First-principles data

P4/mmm NbRu(101)/I4/mmm PbF$_{4}$(001) interface
functional: r2SCAN+rVV10
shortest distance across: 1.98 Å
interface dipole: -3.84 eV

P4$_{2}$/mnm TaO$_{2}$(110)/P2$_{1}$/c La$_{2}$SiO$_{5}$(010) interface
functional: r2SCAN+rVV10
shortest distance across: 2.06 Å
interface dipole: 0.982 eV

Im-3m Nb(100)/I4$_{1}$/amd In$_{2}$S$_{3}$(001) interface
functional: r2SCAN+rVV10
shortest distance across: 2.48 Å
interface dipole: -1.31 eV

Fm-3m Rh(110)/Fd-3m La$_{2}$Zr$_{2}$O$_{7}$(110) interface
functional: r2SCAN+rVV10
shortest distance across: 2.01 Å
interface dipole: 1.16 eV

I4$_{1}$/amd NbBO$_{4}$(110)/Fd-3m Si(100) interface
functional: r2SCAN+rVV10
shortest distance across: 1.70 Å
interface dipole: 1.19 eV

Pm-3m KMgH3(100) on Fm-3m LiH(100)
functional: r2SCAN+rVV10
shortest distance across: 1.91 Å

I-42d CuGaS$_{2}$(110)/R-3m LaSb$_{5}$O$_{12}$(10-14) interface
functional: r2SCAN+rVV10
shortest distance across: 1.77 Å

Pm-3m HfIr$_{3}$(111)/P6$_{3}$/mmc WSe$_{2}$(0001) interface
functional: r2SCAN+rVV10
shortest distance across: 2.49 Å
interface dipole: 0.666 eV

Fm-3m Au(111)/P3$_{1}$21 GaAsO$_{4}$(01-12) interface
functional: r2SCAN+rVV10
shortest distance across: 2.21 Å

Fm-3m LaP(100)/F-43m InP(100) interface
functional: r2SCAN+rVV10
shortest distance across: 2.15 Å
interface dipole: -2.59 eV

Fm-3m Pt(100)/I4/mmm Na$_{4}$OI$_{2}$(001) interface, fit 2
functional: r2SCAN+rVV10
shortest distance across: 2.76 Å
interface dipole: 2.47 eV

P63/mmc AuSn(10-11) on P63mc CdS(10-10)
functional: r2SCAN+rVV10
shortest distance across: 2.42 Å
interface dipole: -0.617 eV

Fm-3m Co(110) on Fm-3m Rb2SnCl6(110), fit 3
functional: r2SCAN+rVV10
shortest distance across: 2.25 Å
interface dipole: 0.0681 eV

P6$_{3}$/mmc Zn(0001)/Fm-3m Ar(111) interface
functional: r2SCAN+rVV10
shortest distance across: 3.73 Å
interface dipole: 0.195 eV

Fd-3m HfW2(111) on R-3m CsICl2(01-12)
functional: r2SCAN+rVV10
shortest distance across: 2.50 Å
interface dipole: -1.97 eV

Fm-3m Al(100) on P212121 BaGeO3(001)
functional: r2SCAN+rVV10
shortest distance across: 1.86 Å
interface dipole: 2.58 eV

Fm-3m Cu(111) on Pnma Ca2GeO4(100)
functional: r2SCAN+rVV10
shortest distance across: 2.28 Å
interface dipole: 2.73 eV

Fm-3m Ag(100)/R-3m NaTmS$_{2}$(10-14) interface, fit 2
functional: r2SCAN+rVV10
shortest distance across: 2.64 Å
interface dipole: 0.928 eV

Fm-3m Ca(100)/I-42m Ag$_{2}$ZnSnS$_{4}$(001) interface
functional: r2SCAN+rVV10
shortest distance across: 2.72 Å
interface dipole: -1.07 eV

Fm-3m Au(100) on P4/nmm BaZrN2(001)
functional: r2SCAN+rVV10
shortest distance across: 3.59 Å
interface dipole: 2.86 eV

Pm-3m FeNi$_{3}$(110)/P2/c ZnWO$_{4}$(110) interface
functional: r2SCAN+rVV10
shortest distance across: 1.92 Å
interface dipole: -1.35 eV

Fm-3m NiSi2(110) on P-1 In4Sn3O12(100)
functional: r2SCAN+rVV10
shortest distance across: 1.67 Å
interface dipole: 0.00531 eV

Im-3m Mo(110)/Cmcm BaZnOS(110) interface, fit 2
functional: r2SCAN+rVV10
shortest distance across: 2.03 Å
interface dipole: 1.35 eV

Fm-3m Ir(100)/I4/mcm KN$_{3}$(001) interface
functional: r2SCAN+rVV10
shortest distance across: 2.00 Å
interface dipole: 0.771 eV